Relaxed structures from a DFT study of RuCl4 adsorbed on Ru/Si-terminated CsCl-type RuSi(110) precovered with 6.2 Cl per nm²

They can include metastable forms and reference structures, such as a clean host or a free molecule. Learned potentials proposed many of the starting structures, and made any amorphous part.

A slab (Cl10Ru33Si32), relaxed in rev-vdW-DF2 with the first 32 atoms held:
75
Lattice="10.1525 0 0 -3.3842 9.5719 0 0 0 22.5" pbc="T T F"
Ru 0.846 1.196 6
Si 3.384 1.196 6
Ru 5.922 1.196 6
Si 8.46 1.196 6
Si 0 3.59 6
Ru 2.538 3.59 6
Si 5.076 3.59 6
Ru 7.614 3.59 6
Ru -0.846 5.982 6
Si 1.692 5.982 6
Ru 4.23 5.982 6
Si 6.768 5.982 6
Si -1.692 8.375 6
Ru 0.846 8.375 6
Si 3.384 8.375 6
Ru 5.922 8.375 6
Si 0 0 8.072
Ru 2.538 0 8.072
Si 5.076 0 8.072
Ru 7.614 0 8.072
Ru -0.846 2.393 8.072
Si 1.692 2.393 8.072
Ru 4.23 2.393 8.072
Si 6.768 2.393 8.072
Si -1.692 4.786 8.072
Ru 0.846 4.786 8.072
Si 3.384 4.786 8.072
Ru 5.922 4.786 8.072
Ru -2.538 7.179 8.072
Si 0 7.179 8.072
Ru 2.538 7.179 8.072
Si 5.076 7.179 8.072
Ru 0.833 1.161 10.018
Ru 2.542 3.615 9.991
Ru 5.934 1.167 10.147
Si 3.343 1.253 10.133
Si 0.04 3.556 10.133
Ru 7.546 3.607 10.104
Ru -0.869 5.979 10.082
Ru 4.284 6.019 10.087
Ru 0.877 8.325 10.116
Si 8.449 1.188 10.174
Si 5.01 3.643 10.226
Si 1.738 5.943 10.202
Si 6.771 5.985 10.222
Si -1.679 8.368 10.182
Si 3.393 8.358 10.233
Ru 5.923 8.382 10.226
Ru -0.823 2.375 12.033
Ru 2.564 0.075 12.063
Ru 4.082 2.435 12.105
Ru 0.858 4.678 12.079
Si 1.765 9.469 12.147
Si 0.138 0.065 12.203
Si 6.656 2.487 12.164
Si -1.684 4.779 12.227
Ru -2.404 7.142 12.246
Si 0.027 7.138 12.243
Ru 2.551 7.057 12.204
Si 4.955 7.159 12.174
Ru 7.604 0.099 12.257
Ru 5.943 4.789 12.281
Si 1.59 2.299 12.76
Si 3.256 4.639 12.912
Cl 4.132 0.686 14.039
Cl 7.025 1.688 14.199
Cl -0.718 4.272 14.179
Ru 5.789 6.826 14.34
Cl 1.13 7.173 14.283
Cl 5.683 9.176 14.293
Cl -2.144 7.199 14.61
Cl 6.169 4.562 14.651
Cl 1.314 1.878 14.835
Cl 3.031 4.583 14.996
Cl 4.819 7.07 16.401

A slab (Cl10Ru33Si32), relaxed in rev-vdW-DF2 with the first 32 atoms held:
75
Lattice="10.1525 0 0 -3.3842 9.5719 0 0 0 22.5" pbc="T T F"
Ru 0.846 1.196 6
Si 3.384 1.196 6
Ru 5.922 1.196 6
Si 8.46 1.196 6
Si 0 3.59 6
Ru 2.538 3.59 6
Si 5.076 3.59 6
Ru 7.614 3.59 6
Ru -0.846 5.982 6
Si 1.692 5.982 6
Ru 4.23 5.982 6
Si 6.768 5.982 6
Si -1.692 8.375 6
Ru 0.846 8.375 6
Si 3.384 8.375 6
Ru 5.922 8.375 6
Si 0 0 8.072
Ru 2.538 0 8.072
Si 5.076 0 8.072
Ru 7.614 0 8.072
Ru -0.846 2.393 8.072
Si 1.692 2.393 8.072
Ru 4.23 2.393 8.072
Si 6.768 2.393 8.072
Si -1.692 4.786 8.072
Ru 0.846 4.786 8.072
Si 3.384 4.786 8.072
Ru 5.922 4.786 8.072
Ru -2.538 7.179 8.072
Si 0 7.179 8.072
Ru 2.538 7.179 8.072
Si 5.076 7.179 8.072
Ru 0.835 1.165 10.05
Ru 5.862 1.213 10.101
Ru 2.591 3.57 10.072
Ru 7.597 3.579 10.09
Ru -0.878 6.025 10.121
Si 1.711 5.972 10.146
Ru 4.237 5.967 10.1
Ru 5.941 8.344 10.141
Ru 0.812 8.413 10.117
Si 8.466 1.223 10.155
Si 0.061 3.558 10.175
Si 5.076 3.576 10.228
Si 6.768 5.987 10.187
Si -1.695 8.388 10.199
Si 3.389 8.367 10.164
Si 3.346 1.234 10.258
Ru 7.611 0.037 12.085
Ru -0.779 2.368 12.116
Si -1.666 4.751 12.1
Ru 0.897 4.779 12.052
Ru 2.481 7.164 12.117
Si 1.783 9.516 12.112
Ru 2.444 0.05 12.246
Si 0.012 0.076 12.155
Ru 5.946 4.808 12.183
Ru -2.5 7.169 12.212
Si 5.059 7.188 12.191
Si 0.039 7.259 12.223
Ru 4.258 2.378 12.343
Si 6.866 2.461 12.43
Si 3.38 4.709 12.377
Si 1.668 2.575 12.874
Cl -1.002 6.198 14.134
Cl 2.926 5.924 14.248
Cl 6.279 7.973 14.156
Cl 8.228 2.721 14.299
Ru 1.092 9.517 14.319
Cl 5.98 4.939 14.543
Cl 3.49 9.486 14.476
Cl -1.213 9.488 14.63
Cl 4.505 2.192 14.743
Cl 1.335 3.019 14.912
Cl 1.23 8.033 16.048

A slab (Cl10Ru33Si32), relaxed in rev-vdW-DF2 with the first 32 atoms held:
75
Lattice="10.1525 0 0 -3.3842 9.5719 0 0 0 22.5" pbc="T T F"
Ru 0.846 1.196 6
Si 3.384 1.196 6
Ru 5.922 1.196 6
Si 8.46 1.196 6
Si 0 3.59 6
Ru 2.538 3.59 6
Si 5.076 3.59 6
Ru 7.614 3.59 6
Ru -0.846 5.982 6
Si 1.692 5.982 6
Ru 4.23 5.982 6
Si 6.768 5.982 6
Si -1.692 8.375 6
Ru 0.846 8.375 6
Si 3.384 8.375 6
Ru 5.922 8.375 6
Si 0 0 8.072
Ru 2.538 0 8.072
Si 5.076 0 8.072
Ru 7.614 0 8.072
Ru -0.846 2.393 8.072
Si 1.692 2.393 8.072
Ru 4.23 2.393 8.072
Si 6.768 2.393 8.072
Si -1.692 4.786 8.072
Ru 0.846 4.786 8.072
Si 3.384 4.786 8.072
Ru 5.922 4.786 8.072
Ru -2.538 7.179 8.072
Si 0 7.179 8.072
Ru 2.538 7.179 8.072
Si 5.076 7.179 8.072
Ru 7.605 3.56 10.031
Ru -0.849 5.997 10.018
Ru 0.866 1.248 10.092
Ru 5.887 1.159 10.103
Ru 2.616 3.599 10.086
Si 1.688 5.965 10.109
Ru 4.305 6.002 10.098
Si -1.707 8.397 10.14
Ru 0.854 8.364 10.065
Ru 5.887 8.463 10.131
Si 3.39 1.22 10.192
Si -0.065 3.583 10.182
Si 6.815 5.933 10.192
Si 3.391 8.387 10.205
Si 8.414 1.233 10.287
Si 5.142 3.559 10.261
Ru 0.823 4.807 12.043
Ru 2.533 0.017 12.081
Si 3.428 4.753 12.146
Si -0.047 7.133 12.089
Ru 2.49 7.103 12.064
Ru -2.504 7.21 12.077
Ru -0.855 2.459 12.2
Ru 6.049 4.787 12.18
Si 1.657 9.519 12.201
Si 10.085 0.013 12.308
Si 1.671 2.336 12.342
Ru 4.202 2.425 12.273
Si 5.035 7.137 12.268
Ru 4.156 9.546 12.295
Si 6.936 2.606 12.881
Si -1.601 4.931 12.865
Cl 2.242 5.471 14.117
Cl 0.568 2.373 14.344
Cl 5.38 5.973 14.279
Cl -2.922 8.577 14.255
Cl 0.29 8.997 14.43
Ru 5.566 0.967 14.45
Cl 3.917 2.629 14.627
Cl 3.993 9.019 14.625
Cl -1.327 5.306 14.931
Cl 7.133 2.63 15.085
Cl 5.329 0.657 16.74

A slab (Cl10Ru33Si32), relaxed in rev-vdW-DF2 with the first 32 atoms held:
75
Lattice="10.1525 0 0 -3.3842 9.5719 0 0 0 22.5" pbc="T T F"
Ru 0.846 1.196 6
Si 3.384 1.196 6
Ru 5.922 1.196 6
Si 8.46 1.196 6
Si 0 3.59 6
Ru 2.538 3.59 6
Si 5.076 3.59 6
Ru 7.614 3.59 6
Ru -0.846 5.982 6
Si 1.692 5.982 6
Ru 4.23 5.982 6
Si 6.768 5.982 6
Si -1.692 8.375 6
Ru 0.846 8.375 6
Si 3.384 8.375 6
Ru 5.922 8.375 6
Si 0 0 8.072
Ru 2.538 0 8.072
Si 5.076 0 8.072
Ru 7.614 0 8.072
Ru -0.846 2.393 8.072
Si 1.692 2.393 8.072
Ru 4.23 2.393 8.072
Si 6.768 2.393 8.072
Si -1.692 4.786 8.072
Ru 0.846 4.786 8.072
Si 3.384 4.786 8.072
Ru 5.922 4.786 8.072
Ru -2.538 7.179 8.072
Si 0 7.179 8.072
Ru 2.538 7.179 8.072
Si 5.076 7.179 8.072
Ru 7.586 3.549 10.042
Ru -0.847 5.981 10.006
Ru 0.867 8.405 10.013
Ru 5.929 1.207 10.121
Ru 0.898 1.251 10.091
Ru 2.592 3.639 10.087
Ru 4.264 6.049 10.091
Ru 5.951 8.443 10.087
Si 3.363 1.208 10.19
Si 8.466 1.193 10.198
Si -0.062 3.602 10.193
Si 5.071 3.593 10.198
Si 6.801 5.928 10.193
Si 1.635 5.974 10.196
Si -1.681 8.318 10.196
Si 3.403 8.359 10.19
Si 1.639 9.497 12.024
Ru 9.279 2.405 12.127
Ru 0.773 4.781 12.121
Ru 5.943 4.763 12.127
Ru 7.634 7.108 12.121
Ru 2.476 7.184 12.123
Ru -0.821 9.515 12.123
Ru 4.191 2.429 12.209
Si 6.766 2.389 12.241
Ru 4.277 9.546 12.209
Si 1.661 2.271 12.33
Si 3.265 4.732 12.29
Si 4.972 7.108 12.329
Si 6.758 9.441 12.289
Si 8.345 4.623 12.903
Si -0.191 6.908 12.861
Ru 5.531 0.643 14.112
Cl 0.5 2.151 14.272
Cl 2.215 4.718 14.275
Cl 5.247 5.974 14.272
Cl 7.094 8.446 14.275
Cl 3.202 0.254 14.527
Cl 2.556 7.89 14.527
Cl 7.812 0.663 14.607
Cl 4.788 2.8 14.608
Cl 8.054 4.21 14.954
Cl -0.29 6.769 14.956

A slab (Cl6Ru32Si32), relaxed in rev-vdW-DF2 with the first 32 atoms held:
70
Lattice="10.1525 0 0 -3.3842 9.5719 0 0 0 22.5" pbc="T T F"
Ru 0.846 1.196 6
Si 3.384 1.196 6
Ru 5.922 1.196 6
Si 8.46 1.196 6
Si 0 3.59 6
Ru 2.538 3.59 6
Si 5.076 3.59 6
Ru 7.614 3.59 6
Ru -0.846 5.982 6
Si 1.692 5.982 6
Ru 4.23 5.982 6
Si 6.768 5.982 6
Si -1.692 8.375 6
Ru 0.846 8.375 6
Si 3.384 8.375 6
Ru 5.922 8.375 6
Si 0 0 8.072
Ru 2.538 0 8.072
Si 5.076 0 8.072
Ru 7.614 0 8.072
Ru -0.846 2.393 8.072
Si 1.692 2.393 8.072
Ru 4.23 2.393 8.072
Si 6.768 2.393 8.072
Si -1.692 4.786 8.072
Ru 0.846 4.786 8.072
Si 3.384 4.786 8.072
Ru 5.922 4.786 8.072
Ru -2.538 7.179 8.072
Si 0 7.179 8.072
Ru 2.538 7.179 8.072
Si 5.076 7.179 8.072
Ru -0.85 5.977 10.001
Ru 0.864 8.402 10.049
Ru 0.843 1.245 10.1
Ru 5.919 1.192 10.092
Ru 7.584 3.547 10.07
Ru 2.559 3.615 10.085
Ru 4.277 5.996 10.1
Ru 5.94 8.403 10.085
Si 3.387 1.204 10.182
Si 8.453 1.208 10.19
Si -0.048 3.619 10.211
Si 5.09 3.586 10.19
Si 6.812 5.947 10.211
Si 1.66 6.001 10.157
Si -1.664 8.352 10.157
Si 3.39 8.381 10.182
Ru 4.223 2.393 12.137
Ru 0.804 4.864 12.098
Ru -2.45 7.165 12.097
Ru 2.523 7.159 12.093
Ru -0.86 9.55 12.093
Ru 4.232 9.565 12.137
Ru -0.856 2.456 12.183
Si 3.404 4.72 12.22
Ru 5.985 4.798 12.183
Si 1.68 9.555 12.208
Si 6.698 9.569 12.219
Si 1.713 2.379 12.319
Si 6.805 2.444 12.253
Si 5.057 7.195 12.319
Si 0.009 7.19 12.64
Si -1.655 4.838 12.886
Cl 2.349 5.142 14.184
Cl -2.696 8.716 14.181
Cl 0.52 2.333 14.311
Cl 5.411 6.057 14.311
Cl 0.358 7.68 14.706
Cl -1.667 4.823 14.996
